Computed values

Cu1 Ge4 La2 Zn3 (space group P-4m2) by r2SCAN -> bare conduction-electron plasma energy Ep 4.75 eV, minimum unscreened plasma energy over polarizations 1.59 eV, lowest plasmon energy 14.29 eV, plasmonic figure of merit −ε′/ε″ at 633 nm 0.04, opaque-surface solar absorptance α_sol 40 %, T_lum (film thickness 10 nm) 19 %